DFT results

When tetragonal ZrPt₉Sn₂ [P4/mmm, no. 123] is calculated with DFT (r2SCAN), the mean Bader charge (Zr) is 1.97 e, the mean Bader charge (Pt) is -0.49 e and the mean Bader charge (Sn) is 1.22 e. When monoclinic La₃Mg₂Co₂ [C2/m, no. 12] is calculated with DFT (r2SCAN), the nearest neighbours (Co–Co) is 2.23 Å, the nearest neighbours (La–Co) is 2.86 Å and the nearest neighbours (Mg–Co) is 2.91 Å. When rhombohedral SbAsP₂ [R3m, no. 160] is calculated with r²SCAN+rVV10, the electrons per atom (filled shells, As 4p) is 3.2, the band centre from the Fermi level (filled shells, As 4p) is -4.24 eV, the electrons per atom (filled shells, P 3p) is 3.3 and the band centre from the Fermi level (filled shells, P 3p) is -4.84 eV. We ran DFT (r2SCAN) on monoclinic CuAs₂O₆ [C2/m, no. 12] and found that its distance to the next valence band of its spin is 0.54 eV. When tetragonal La₂MnIr₃Sb₄ [P-4m2, no. 115] is calculated with DFT (r2SCAN), the plasma frequency is 3.40 eV, the rms Fermi velocity is 4.84 ×10⁵ m/s, the resistivity times mean free path is 22.3 ×10⁻¹⁶ Ω m², the lowest plasma frequency is 2.14 eV, the highest plasma frequency is 3.87 eV and the resistivity times mean free path along best axis is 17.4 ×10⁻¹⁶ Ω m². When tetragonal Hf₂TiFe₃ [P4/mmm, no. 123] is calculated with DFT (r2SCAN), the nearest neighbours (Ti–Fe) is 2.61 Å and the nearest neighbours (Hf–Fe) is 2.69 Å. When triclinic C₁₂H₁₄N₄O₈P₂ [P-1, no. 2] is calculated with r²SCAN+rVV10, the volume is 10.0 Å³/atom. We ran r²SCAN+rVV10 shifted to the HSE06 gap on orthorhombic CsTl₄Br₅ [Immm, no. 71] and found that its onset of direct absorption at 1 per μm is 3.32 eV, its computed onset above band gap is 0.09 eV, its onset of direct absorption at 10 per μm is 3.96 eV, its direct absorption at 589 nm is 0.00 per μm and its efficiency of an ideal solar cell 0.5 μm thick by direct absorption is 2.1 %. We ran DFT (r2SCAN) on orthorhombic Tl₂BiNpO₈ [Cmmm, no. 65] and found that its sizes of spin moments (with spin-orbit coupling, Np) is 1.00 μB. When In2WO6 [P212121] is calculated with DFT (r2SCAN), the electron mass (along c) is 1.1 m_e, the electron mass (along b) is 3.0 m_e and the electron mass (along a) is 4.0 m_e. When Rh2SbAs [P21/m] is calculated with DFT (r2SCAN), the field gradient Vzz (Sb) is 13.8 ×10²¹ V/m², the field gradient's asymmetry (Sb) is 0.80, the quadrupole coupling size (Sb) is 181 MHz, the highest NQR line (Sb) is 49.5 MHz, the field gradient Vzz (As) is 8.28 ×10²¹ V/m² and the field gradient's asymmetry (As) is 0.90. We ran DFT (r2SCAN) on tetragonal MoPt₇ [I4/mmm, no. 139] and found that its volume is 15.3 Å³/atom. We ran DFT (r2SCAN) on tetragonal Mn₃Pd₁₂Sb [P4/mmm, no. 123] and found that its elastic constant (C11) is 211 GPa, its elastic constant (C12) is 138 GPa, its elastic constant (C13) is 141 GPa, its elastic constant (C33) is 204 GPa, its elastic constant (C44) is 80.5 GPa and its elastic constant (C66) is 74.7 GPa. When rhombohedral Fr₂TiTe₃O₁₂ [R-3m, no. 166] is calculated with DFT (r2SCAN), the electrons per atom (filled shells, O 2p) is 5.0 and the band centre from the valence band top (filled shells, O 2p) is -2.30 eV. We ran hybrid DFT (HSE06) on BaPbCl4 [P4/mmm] and found that its computed least direct gap is 4.79 eV, its computed band gap with spin-orbit coupling is 3.78 eV and its computed least direct gap with spin-orbit coupling is 4.30 eV. We ran DFT (r2SCAN) on rhombohedral MgNi₉In₂ [R-3m, no. 166] and found that its mean Bader charge (Mg) is 1.64 e, its mean Bader charge (Ni) is -0.31 e and its mean Bader charge (In) is 0.58 e.